orthorhombic CdHgSeTe (space group Pmm2, no. 25), +1% isotropic strain within the (010) plane / LAK / elastic strain energy 1.373 meV atom⁻¹ / average in-plane stress (tensile positive) 0.664 GPa
orthorhombic PbCl₂, under +0.75% shear between [010] and [100] / PET-OMAD-S (machine-learned potential) / elastic strain energy 0.093 meV atom⁻¹ / stress in shear 0.155 GPa
HfMnRhFe (space group P-42m) / PBEsol+DMFT / largest local d moment surviving at long times in the paramagnet 3.589 μB / maximum short-time (τ = 0) d-shell moment 3.750 μB
monoclinic Ge₂H₁₂B₂N₂ (space group P2₁/c, no. 14), at 3 GPa / DFT-LDA / reciprocal of the direction-averaged inverse hole effective mass 1.384 m0
HgCd2Te3 (space group Imm2) / SG4 / bulk modulus B 41 GPa
monoclinic C₆H₁₀S₂ (space group P2₁/c, no. 14), +1.5% biaxial strain parallel to (001), zero out-of-plane strain / r²SCAN+D3(BJ) / reciprocal of the direction-averaged inverse hole effective mass 1.615 m0
orthorhombic MnIrNiAl (space group Pmmm, no. 47) / DFT-LDA / bulk modulus B 225 GPa
monoclinic In₄Bi₃PS₄ (space group Cm, no. 8) / GGA-PBEsol / mean first-shell distance ⟨R⟩ for the Bi site 3.012 Å